NOF (nitrosyl fluoride) (R-3m), (0001) slab; r²SCAN+D4 (remark: perhaps lowered by a distortion); surface energy 0.06 J/m²
AlAcN2 (10-10) (P3121); r²SCAN+rVV10; surface energy 1.94 J/m²
SnS2 (Fd-3m), (111) surface, another cut; r²SCAN+rVV10; surface energy 0.54 J/m²
PdP2 (C2/c), (111) surface; r²SCAN; surface energy 1.31 J/m²
Pt4BaRb (311) (F-43m); GGA-PBE; surface energy 0.80 J/m²
Pb5O4I2 (001) (C2/m); r²SCAN+rVV10; surface energy 0.23 J/m²
Ru2Si (013) (Pnma); r²SCAN; surface energy 2.30 J/m²
Ba2Ni2Ga3Ge (Cm), (100) surface, no spin; r²SCAN; surface energy 0.64 J/m²
Zr2ReOs (Fm-3m), (311) surface, another cut; r²SCAN; surface energy 2.94 J/m²
Pd2YSi2 (001) (I4/mmm); r²SCAN; surface energy 1.78 J/m²
Pt2B (P63/mmc), (10-13) surface; r²SCAN+rVV10; surface energy 1.72 J/m²
SnPt2Li (110) (Fm-3m); GGA-PBE; surface energy 0.64 J/m²
PaTlO3 (100) (Pm-3m); r²SCAN; surface energy 0.78 J/m²
CsTh2N3 (P-3m1), (0001) surface, another cut; r²SCAN+rVV10 (remark: may be polar); surface energy 1.18 J/m²
Mg4PrCa2Ge4 (011) (Immm); r²SCAN; surface energy 0.67 J/m²
CaBaAs (001) (I4/mmm); r²SCAN+rVV10; surface energy 0.41 J/m²